We ran r2SCAN on orthorhombic PtPdNiGa (Pmmm, orthorhombic) (remark: doubtful: two programs disagree under PBEsol) and found that its refractive index at 193 nm is 1.639.